Calculated properties

1. amorphous InGaZnO4, Ga atom (neighbours O at 1.85, 1.85 and 1.87 Å; H at 1.61 Å; nearest metal Zn at 2.93 Å; 1.61 Å from the defect) at an O vacancy holding one H (charge -1; as H on metal; the missing O was bonded to 1 Ga and 2 Zn; nearest metals Ga at 1.7 Å, Zn at 1.9 Å, Zn at 2.1 Å, Ga at 3.2 Å and Ga at 3.6 Å): HSE06 ΔSCF on r2SCAN geometries (remark: not checked against measurements; a learned potential made the glass; it may ionize in a larger cell; metals trap two of the electrons, and in HSE06 such forms are almost never as stable as charge +1; without the cell's charged background, about 0.2 eV higher per unit of positive charge) Ga 2p XPS binding energy shift vs. the mean over Ga atoms in the defect-free film -0.01 eV
2. amorphous Ga2O3, Ga atom (with a share of the trapped electrons; neighbours O at 1.87 and 1.91 Å; H at 1.66 Å; nearest metal Ga at 2.41 Å; 1.66 Å from the defect) at an O vacancy holding one H (charge -1; as H on metal; the missing O was bonded to 4 Ga; nearest metals Ga at 1.9 Å, Ga at 2.1 Å, Ga at 2.2 Å, Ga at 2.3 Å and Ga at 3.2 Å): r2SCAN ΔSCF (remark: not checked against measurements; a learned potential made the glass; metals trap two of the electrons, and in HSE06 such forms are almost never as stable as charge +1; without the cell's charged background, about 0.2 eV higher per unit of positive charge) Ga 2p XPS binding energy shift vs. the mean over Ga atoms in the defect-free film -0.42 eV